Computed values

formula	symmetry	system	theory	remark	result
Co	P63/mmc	cleavage fracture on a (0001) plane decorated with Ag_Co substitutional defects, 4.78 Ag per nm² or 1 per 4 primitive cells of the plane, neutral cell, cut between atomic planes 1.98 Å apart	PBEsol	-	largest atomic magnetic moment (at a rigid opening of 0.25 Å) 1.70 μB; largest atomic magnetic moment (at a rigid opening of 0.45 Å) 1.72 μB; largest atomic magnetic moment (at a rigid opening of 0.54 Å) 1.74 μB; largest atomic magnetic moment (at a rigid opening of 0.65 Å) 1.74 μB; largest atomic magnetic moment (at a rigid opening of 0.9 Å) 1.76 μB; largest atomic magnetic moment (at a rigid opening of 1.4 Å) 1.77 μB
Ru	P63/mmc	freestanding (10-10) thin film (t = 0.7 nm), 6 atomic layers, both faces Ru-terminated and cut 0.78 Å above the next layer, with 8.7 O atoms/nm² adsorbed in an ordered layer on the top face	r²SCAN	magnetic here, unlike the bulk, perhaps spuriously; functionals differ widely on its moments	largest atomic magnetic moment 0.54 μB; lowest atomic magnetic moment (negative if opposed to the largest) -0.02 μB; net sum of the atomic magnetic moments (per 7-atom cell) 0.79 μB
RuAl	Pm-3m	free-standing 1.84 nm diameter [100] nanowire, 60 atoms per repeat, as Al30Ru30	RPBE on rescaled r²SCAN geometries	functionals differ widely on its moments	largest atomic magnetic moment 0.75 μB; lowest atomic magnetic moment (negative if opposed to the largest) -0.75 μB; net sum of the atomic magnetic moments (per 60-atom cell) 0.00 μB